DFT results

Compound, Space group, Case, Theory, Remark, Result, observed
Ti₃V₃C₄Si₂, "P3m1, no. 156", -, MS1, -, calculated bandgap energy 0.00 eV, -
Zr₃NbPd₈, "C2/m, no. 12", -, DFT-PBEsol, -, formation energy per atom -0.68 eV/atom, -
SrCd₂F₆, "P3̄1m, no. 162", -, DFT-PBEsol, -, elastic Debye temperature θ_D 263.0 K, -
ordered Nb₀.₅Ta₀.₅Al, "Cmmm, no. 65", -, DFT-HSE06, -, electronic density of states near the Fermi level (within about 0.2 eV) 0.340 states/eV per atom; mean Fermi speed 6.284 10⁵ m/s, -
Mg2AgZn2Hg, C2/m, -, DFT-HSE06, -, electronic density of states near the Fermi level (within about 0.2 eV) 0.232 states/eV per atom, -
Na4Ni5Pd, Cm, -, DFT-r2SCAN, -, net magnetic moment μ 0.36 Bohr magnetons per atom, -
Zn₂SiO₄-III, "Pnma, no. 62", +1% biaxial strain in the (010) plane, DFT-PBEsol, -, calculated minimum direct band gap 2.727 eV, "unstrained Zn2SiO4 (willemite, R-3): band gap = 5.4 eV"
HfZrRuZn, "I4/mmm, no. 139", on the lattice of HfNbRuZn, DFT-HSE06, -, electronic density of states near the Fermi level (within about 0.2 eV) 0.211 states/eV per atom, -
ZrSn₂O₆, "P3̄1m, no. 162", -, LDA+U, without LO-TO splitting, ω_max(Γ) 709 cm-1, -
NbCu₅, "F4̄3m, no. 216", -, MACE-MPA-0 (machine-learned potential), -, mean atomic volume 13.1 Å³/atom, -
CsRbGeBr₄, "I4mm, no. 107", -2% biaxial strain in the (110) plane, HSEsol, -, calculated bandgap energy 1.58 eV, -
CaAuAgSiGe, "C222₁, no. 20", -, DFT-HSE06, -, electronic density of states near the Fermi level (within about 0.4 eV) 0.248 states/eV per atom; enthalpy of mixing ΔH_mix from the I4̄m2 end members CaAuAgGe₂ and CaAuAgSi₂ 0.500 meV atom⁻¹, -
MgZn₂O₃, "Imm2, no. 44", -, optB86b-vdW, -, energy relative to the P3̄m1 phase -22.90 meV atom⁻¹, -
Pt₃SiGe₄, "R3m, no. 160", -, DFT-r2SCAN, -, electronic density of states near the Fermi level (within about 0.2 eV) 0.376 states/eV per atom, -
Al5N2Sb3, Imm2, -, PET-OMat-S (machine-learned potential), -, Hill shear modulus 26.86 GPa; Hill Young's modulus E_H 71.82 GPa; Poisson's ratio (Hill) 0.337; polycrystalline P-wave velocity 4.983 km/s; polycrystalline transverse sound velocity 2.472 km/s; elastic Debye temperature θ_D 304.6 K, -
stishovite (SiO₂), "P4₂/mnm, no. 136", -, DFT-PBEsol, -, formation energy per atom -2.82 eV/atom, "formation enthalpy = -874.4 kJ/mol (stishovite, 298 K)"